First-principles data

## rhombohedral In2Sn2Sb3 (R-3m)
r²SCAN, from the Fermi surface results
r2SCAN mean plasma frequency ωp: 5.87 eV

## rhombohedral PbGe2As2 (R-3m)
r²SCAN, from the Fermi surface results
r2SCAN mean plasma frequency ωp: 5.54 eV

## trigonal CaInTe2 (P-3m1)
r²SCAN, from the Fermi surface results
r2SCAN mean plasma frequency ωp: 2.05 eV

## trigonal TiHg2 (P-3m1)
r²SCAN, from the Fermi surface results
r2SCAN mean plasma frequency ωp: 3.97 eV